First-principles data

HSE06+rVV10 on r2SCAN+rVV10 geometries predicts that one Pt adatom on freestanding monolayer h-BN with a single V_B, in-plane lattice expanded by 6% biaxially (remark: not checked against measurements; leaving the opening costs more) has a cross-layer diffusion barrier starting at the landing site of 0.38 eV.
r2SCAN+rVV10 gives one He atom in a-SiO2 (normal density, bond-switching model) (at one cell's lowest site, centred 3.21 Å from the nearest atom of the undisturbed glass, closest contact He to O 3.21 Å) (remark: not checked against measurements; the glass is a bond-switching model) an incorporation energy relative to the isolated gas species (negative if bound) of -0.04 eV and a change in zero-point energy on dissolution of 0.01 eV.
binary-encounter-Bethe (BEB) theory on Hartree-Fock orbitals with an ωB97M-V threshold predicts that gaseous SiH3(iBu) (name: isobutylsilane) (remark: not checked against measurements) has a Maxwellian EII rate coefficient at kT_e = 2 eV of 2.1e-16 m³/s, a Maxwellian EII rate coefficient at kT_e = 3 eV of 2.2e-15 m³/s, a Maxwellian EII rate coefficient at kT_e = 5 eV of 1.7e-14 m³/s and a Maxwellian EII rate coefficient at kT_e = 10 eV of 9.7e-14 m³/s.
transition-state theory on r2SCAN+rVV10 gives a single W adatom on Mo(110) under 3% of biaxial tension (remark: not checked against measurements) a surface-diffusion hop rate per path, lowest-barrier direction, 25 °C of 0.41 s⁻¹, a surface-diffusion hop rate per path, lowest-barrier direction, 100 °C of 140 s⁻¹, a surface-diffusion hop rate per path, lowest-barrier direction, 250 °C of 100000 s⁻¹ and a surface-diffusion hop rate per path, lowest-barrier direction, 400 °C of 4e+06 s⁻¹.
r2SCAN + T-matrix and Boltzmann transport predicts that a substitutional tin impurity at the gallium site (SnGa) in β-gallium oxide (octahedral Ga site, charge +1, no free-carrier scattering, 1e20 defects/cm³) (remark: this method missed its lab check on dopants that give free carriers; the defect's scattering is probably a little low; the longest shear waves are probably too slow) has a mean phonon-defect scattering rate τ⁻¹ at a frequency of 1 THz of 0.091 ns⁻¹.
r2SCAN-D4/SMD//B3LYP-D4 gives SiHF-Si bond hydrolysis on model Si(100) (edge of a Si10 cage, H caps, water as reactant and solvent) (3 further explicit waters, in pure water, associative path) (remark: this method missed its lab check) a free energy of activation ΔG_act (25 °C, max. rise from reactants or any prior minimum) of 71.6 kJ mol⁻¹ and a log10(k_Eyring/s⁻¹) per bond at 25 °C in pure water of 0.3.
transition-state theory on r2SCAN+rVV10 gives the reaction [C2H2N3]* + MoCl5 → Cl* + [C2H2N3]MoCl4 at a full inhibitor layer of 1,2,4-triazole (bound by triazole + NH2* → C2H2N3* + NH3; 3.4 per nm²) on a-Si3N4 slab terminated by NH2 (4.3 nm⁻²) and NH (4.3 nm⁻²) (1.16 nm² cell, gas at 10 Pa) (remark: not checked against measurements; from a constrained structure, not a true saddle; its edge-sharing tetrahedra may be unusually reactive; one patch of a glass that a learned potential made; the slab has a lower form; with estimated vibrations) an activation energy for reaction out of the adsorbed state from the Arrhenius equation at 400 °C of 2.53 eV, a base-10 logarithm of the Arrhenius A factor for reaction from the adsorbed precursor state in s⁻¹ at 400 °C of 13.2, a common logarithm of the forward reaction rate coefficient (per second, from the adsorbed state) at 400 °C of -5.7, a base-10 logarithm of the reverse rate coefficient in s⁻¹ at 400 °C of 1.6 and a base-10 logarithm of the reactive sticking coefficient, 400 °C of -13.7.
r2SCAN+rVV10//rev-vdW-DF2 predicts that Zn atom adsorbed on Ru(0001) at an O precoverage of 11.8 nm⁻² (1.02 nm² cell) (remark: the same calculation in rev-vdW-DF2 missed its lab check on clean surfaces) has an E_ads (negative if bound) of -1.07 eV and a change in adsorption energy relative to the clean surface (positive = weaker binding) of 1.00 eV.
r2SCAN+rVV10 predicts that one He atom in amorphous hydrogenated carbon (a-C:H) containing 36 at.% hydrogen (C96H54 model) (at one cell's lowest site, centred 2.77 Å from the nearest atom of the undisturbed glass, closest contact He to H 2.77 Å, at rest) (remark: the glass is a bond-switching model) has a net charge on the He atom by Bader partitioning of -0.01 e, a greatest distance moved by any atom of the glass of 0.02 angstrom and a strain energy E_strain of the host glass of 0.00 eV.
r2SCAN+rVV10//rev-vdW-DF2 gives 1/2 Al2(NiPr2)2H4(s) → AlC6H16N(g) (molecular crystal, space group C2/c, 2 formula units per primitive cell) (remark: the same calculation in rev-vdW-DF2 missed its lab check on differences between like compounds) a sublimation energy excluding zero-point and thermal contributions of 161.1 kJ mol⁻¹ and a ΔH_subl at T = 298 K of 154.3 kJ mol⁻¹.
rev-vdW-DF2 on r2SCAN+rVV10 geometries gives one Au atom on a substrate-free 1T-PtSe2 single layer with an isolated Se vacancy in the upper atomic plane of Se (remark: the same calculation in r2SCAN+rVV10 missed its lab check) an Eb at the lowest-energy site, relative to the free atom (positive = bound) of 3.13 eV, a transition-state energy for penetration relative to the free atom of -0.75 eV, a ΔE at the most stable site, relative to an adatom on the defect-free sheet of -1.73 eV and a saddle-point energy for permeation through the sheet, relative to an adatom on the pristine sheet of 0.64 eV.
LAK ΔSCF on r2SCAN geometries predicts that an O atom (neighbours Ga at 1.92 Å (which has 4 O), In at 2.16 Å (5 O), In at 2.26 Å (5 O), In at 2.49 Å (5 O); 2.73 Å from the defect) at an O vacancy holding one H (charge +1; as H on metal; the missing O was bonded to 2 In, 1 Ga and 1 Zn; nearest metals Ga at 2.0 Å, In at 2.0 Å, In at 2.5 Å, Zn at 2.8 Å and Zn at 3.5 Å) in underdense amorphous InGaZnO4 of density 4.75 g/cm³ (remark: not checked against measurements; a learned potential made the glass; without the cell's charged background, about 0.2 eV higher per unit of positive charge) has an O 1s core-level shift (CLS) from the mean O binding energy in the pristine film of 0.78 eV.
PBE0-D3(BJ)//ωB97X-D3(BJ) gives the gas-phase electron-impact dissociative ionization RhClBr + e⁻ → Cl⁺ + RhBr + 2e⁻ (remark: not checked against measurements) a thermochemical onset at 0 K of 16.12 eV.
r2SCAN ΔSCF predicts that an O atom (neighbours Ga at 1.85 Å (which has 4 O), Zn at 1.94 Å (4 O), Zn at 2.09 Å (4 O), Zn at 2.14 Å (2 O); 2.93 Å from the defect) at an O vacancy (charge 0; the missing O was bonded to 1 Ga and 2 Zn; nearest metals Zn at 1.3 Å, Ga at 1.8 Å, Zn at 2.8 Å, Ga at 3.0 Å and Zn at 3.1 Å) in amorphous Ga-Zn mixed oxide with a molar Ga-to-Zn ratio of 2:1 (remark: not checked against measurements; a learned potential made the glass; includes a lasting rearrangement of the glass) has an O 1s core-level shift (CLS) from the mean O binding energy in the pristine film of 0.01 eV.
PBE0-D3(BJ)//ωB97X-D3(BJ) predicts that the gas-phase electron–GaH3(C2H4) collision process yielding the GaH2(C2H4)⁺ fragment ion, a neutral H atom and 2 free electrons (remark: not checked against measurements) has a thermochemical onset at 0 K of 9.41 eV.
HISS gives O vacancy with added S near the amorphous Al2O3/amorphous InGaZnO4 interface (6.4 Å into the amorphous InGaZnO4 from interface 1) (remark: one site in one model; the glass itself may hold the carrier; its depth differs with its charge; the same calculation in HSE06 missed its lab check) an ε(+2/0) − E_VBM, a-InGaZnO4 of 2.68 eV.
ωB97M-V//ωB97X-D3(BJ) predicts that gaseous InCl(OH2) (name: aquachloroindium) has an In 5p character of the added electron's orbital in the dissociated anion of 92 % and a √⟨r²⟩ for the orbital holding the added electron in the fragmented anion of 2.6 angstrom.
scalar-relativistic ωB97M-V gives an isolated pair of neutral Cs and Hg atoms (lowest electronic state found, head-on collision, by centre-of-mass energy) (remark: not checked against measurements) a r_min at 1000 eV of 0.786 angstrom and a r_min at 3000 eV of 0.577 angstrom.
ωB97M-V//PBE0-D3(BJ) gives the gas-phase reaction AlH2(hfac) → Al(hfac) + H2 (hfac: hexafluoroacetylacetonate) (remark: not checked against measurements) a reaction enthalpy at 298 K of 126.3 kJ mol⁻¹.
PBE0-D3(BJ) gives gaseous [NbCl5]2 a dipole moment μ of 0.00 D, a HOMO level of -9.04 eV, a calculated E_gap (HOMO-LUMO) of 4.43 eV, a zero-point vibrational energy (ZPVE) of 38.1 kJ mol⁻¹, a S⦵(298 K) of 605 J/(mol K) and a harmonic wavenumber of the strongest infrared band of 427 cm^-1.
ωB97M-V//ωB97X-D3(BJ) gives gaseous HfEtCl3 (name: trichloro(ethyl)hafnium) an energy of the relaxed cation relative to the cation at the neutral geometry of -0.83 eV and an energy of the relaxed anion relative to the anion at the neutral geometry of -0.61 eV.
r2SCAN+rVV10 gives the reaction RuCp2 → Ru(C5H5)* + C5H5* (dissociative adsorption) on uncovered Ir(111) surface (1.02 nm² cell) (remark: crowded by its periodic images) a zero-point vibrational energy (ZPVE) correction to the reaction energy of the product relative to the separated reactants of -0.04 eV.
DFT-r2SCAN predicts that an O atom (bonded to 2 Ga and 1 Zn; to 2 Ga and 2 Zn without the defect; 2.80 Å from the defect) at an O vacancy (charge 0; the missing O was bonded to 1 Ga and 2 Zn; nearest metals Ga at 1.5 Å, Zn at 1.6 Å, Zn at 2.6 Å, Ga at 2.9 Å and Zn at 3.7 Å) in amorphous 1:3:6 indium-gallium-zinc oxide (remark: such values missed their lab check; a learned potential made the glass; includes a lasting rearrangement of the glass) has a ¹⁷O quadrupole coupling constant (C_Q) of 4.20 MHz and a quadrupolar asymmetry parameter ηQ of 0.55.
DFT-r2SCAN predicts that an O vacancy with added 2 H near the interface of Si4O5N2 on Si(001) (0.3 Å into the amorphous Si4O5N2 from interface 1) (remark: one site in one model; this method missed its lab check) has a r(Si-H) at charge 0 of 1.475 angstrom, a harmonic Si-H stretch frequency at charge 0 of 2286 cm^-1, an anharmonic Si-H stretch wavenumber, charge state 0 of 2227 cm^-1, a harmonic ν̃(Si–D) for defect charge 0 of 1645 cm^-1 and a Si-D local vibrational mode (LVM) frequency with anharmonic correction, charge state 0 of 1614 cm^-1.
DFT-r2SCAN predicts that oxygen trapped by the silicon vacancy in cubic ruthenium monosilicide in Pm-3m (O next to 1 Si, including the vacancy's formation, O taken from H2O with release of H2, removed Si referred to the pure element) (remark: not checked against measurements) has a solution energy E_sol excluding zero-point energy of 3.31 eV and a ZPE-corrected solution energy of 3.09 eV.
scalar-relativistic r2SCAN predicts that an isolated neutral Ti–Co atom pair (lowest electronic state found) has an energy of the second-lowest electron configuration found relative to the lowest at r = 1 Å of 0.38 eV, an energy of the second-lowest electron configuration found relative to the lowest at r = 1.1 Å of 0.18 eV, an energy of the second-lowest electron configuration found relative to the lowest at r = 1.2 Å of 0.07 eV, an energy of the second-lowest electron configuration found relative to the lowest at r = 1.3 Å of 0.19 eV, an energy of the second-lowest electron configuration found relative to the lowest at r = 1.4 Å of 0.10 eV and an energy of the second-lowest electron configuration found relative to the lowest at r = 1.5 Å of 0.06 eV.
r2SCAN+rVV10 predicts that AlN(10-10), with one OH on each top Al and one H on each top N, after adsorbing 1.1 HF per nm² (0.93 nm² cell) (remark: a rebuilt layer, which a real surface needn't reach; the starting surface has a lower form) has a ⟨q_Bader⟩ before modification, lifted surface N bonded to 1 added H of -2.09 e and a mean Bader charge after the modification, lifted surface N bonded to 1 H of the added atoms of -1.13 e.
RPBE//rev-vdW-DF2 gives CHOH* dissociation to HCO* + H* at the (111) surface of rhodium a reaction barrier measured from the adsorbed reactant of 0.51 eV.
ωB97M-V//ωB97X-D3(BJ) predicts that the gas-phase dissociation SiHMe(OEt) → SiHMe + OEt (remark: not checked against measurements; a structure keeps a stray imaginary mode) has a bond dissociation energy (BDE) at 0 K of 3.58 eV.
B2GP-PLYP-D3(BJ)//ωB97X-D3(BJ) gives the gas-phase ion-pair formation e⁻ + MoO(acac)2 → MoO(acac)⁺ + acac⁻ + e⁻ (acac: acetylacetonato) (remark: not checked against measurements) a thermochemical onset at 0 K of 8.16 eV.
DFT-r2SCAN predicts that O interstitial in amorphous In-Ga-Zn-O (In:Ga:Zn = 1:1:4) (remark: a learned potential made the glass; not checked against measurements, and a related check on crystals missed) has a standard deviation of the ε(0/-2) transition level across defect sites of 0.26 eV and a standard deviation across defect sites of the 0/-2 thermodynamic transition level measured from the valence band edge of 0.24 eV.
LC-ωPBE-D3(BJ)/SMD//B3LYP-D4 with no outer waters gives the aqueous conversion of [MnF(OH)(H2O)4] (octahedral, sextet) to [MnF(OH)(H2O)3] (trigonal bipyramidal, sextet) (balanced by liquid water) (remark: not checked against measurements) a ΔG°(25 °C) of -11.5 kJ mol⁻¹.